DFT results

When a sheet of ZrV₂Te₆ (C2/m, monoclinic) (2 monolayers) is calculated with LDA (remark: doubtful: the cells may differ in a second way, such as a distortion that only some of them made, so their differences needn't come from the stated change), the total magnetic moment per atom is 0.3 μ_B/atom.

We ran HSE06 on HCoOCl (P63mc) and found that its total magnetic moment per atom is 0.8 μ_B/atom.